Q: What does HISS give for V_O with added N near the a-HfO2/a-InGa3Zn2O8 interface (in the amorphous HfO2, 1.0 Å away from interface 1) (remark: one site in one model; shallow levels aren't counted; the defect moves or rebonds away from this site; includes a wider rearrangement of the stack; a more oxidized form may be more stable)?
A: The thermodynamically stable charge state with EF at the valence band maximum of amorphous InGa3Zn2O8 is 5 e.

Q: What does transition-state theory on RPBE//r²SCAN+rVV10 give for the ligand transfer Cl* + Hdmae → dmae* + HCl (dmae = 2-dimethylaminoethoxide), which hands dmae to a top Hf atom (originally bonded to 4 O and 3 Cl) on chlorinated monoclinic HfO2(-111), with 9.2 Cl per nm² (1.31 nm² cell) (remark: r2SCAN+rVV10 missed its lab check on barriers; a lower path may exist; includes the strain of a crowded layer)?
A: The log10 of the reaction rate per free site (s⁻¹) from the gas at 1 Torr and 150 °C is -16.0, the log10 of the reaction rate per free site (s⁻¹) from the gas at 1 Torr and 250 °C is -13.1 and the log10 of the reaction rate per free site (s⁻¹) from the gas at 1 Torr and 350 °C is -11.0.

Task: estimate the HSE06 on r²SCAN+rVV10 geometries result for monoclinic Hf0.5Zr0.5O2, space group P21/c, doped with lutetium (6.25% of cation sites) and containing 1.56% compensating oxygen vacancies (epitaxially strained to the (111) plane of the polar phase at 0% biaxial strain, in its own lowest-energy orientation, single Hf15Zr15Lu2O63 SQS) (remark: not checked against measurements; the monoclinic phase is strongly distorted).
Answer: HOMO energy relative to the polar Pca2_1 film, anion-aligned -0.13 eV and conduction band edge relative to that of the polar Pca21 film, with levels aligned at the anions 0.22 eV

Task: estimate the r²SCAN molecular dynamics result for a knocked-on carbon atom in SiC (#216) (PKA bonded to 4 Si, 184-atom supercell, T = 0 K, recoil about 3° off [110] and 33° from the direction to a bonded neighbor, impact parameter 0.2 Å with the C atom 3.1 Å ahead) (remark: not checked against measurements; may depend on what counts as a vacant site).
Answer: displacement threshold Td for generating any Frenkel pair 26.0 eV